Simulation summary

Q: What does r2SCAN+rVV10 give for a vacuum-separated HfO₂ (1̄11) slab containing 4 cation layers and constructed from the monoclinic structure (space group P21/c) (without adsorbed species) (remark: not checked against measurements)?
A: The average nearest-neighbour bond length in cation plane 1 counted inwards from the surface (mean of upper and lower faces) is 2.106 Å and the average nearest-neighbour bond length in cation plane 2 counted inwards from the surface (mean of upper and lower faces) is 2.124 Å.

Q: What does r2SCAN+rVV10 give for an unsupported 6-cation-layer ZrO₂ (100) slab cleaved from the tetragonal P42/nmc phase (Miller indices referred to a 3.6 × 3.6 × 5.2 Å cell, clean surface) (remark: not checked against measurements; the film left that phase as it relaxed, and what it became depends on the search)?
A: The average nearest-neighbour bond length in cation plane 1 counted inwards from the surface (mean of upper and lower faces) is 2.114 Å, the average nearest-neighbour bond length in cation plane 2 counted inwards from the surface (mean of upper and lower faces) is 2.140 Å and the average nearest-neighbour bond length in cation plane 3 counted inwards from the surface (mean of upper and lower faces) is 2.126 Å.

Task: estimate the r2SCAN+rVV10 result for a free-standing (001) film of 4 cation layers cut from tetragonal (P42/nmc) Hf0.5Zr0.5O2 (indexed on a 3.6 × 3.6 × 5.2 Å cell, Hf and Zr in alternate planes, with 2 × (O replaced by 2 F) on each face per 26 Å² cell) (remark: not checked against measurements; the film left that phase as it relaxed, and what it became depends on the search).
Answer: average nearest-neighbour bond length in cation plane 1 counted inwards from the surface (mean of upper and lower faces) 2.146 Å and average nearest-neighbour bond length in cation plane 2 counted inwards from the surface (mean of upper and lower faces) 2.146 Å

Task: estimate the r2SCAN+rVV10 result for anatase TiO₂ (101) (bulk I41/amd, free-standing slab, 2 cation layers) (without adsorbed species) (remark: not checked against measurements).
Answer: average nearest-neighbour bond length in cation plane 1 counted inwards from the surface (mean of upper and lower faces) 1.914 Å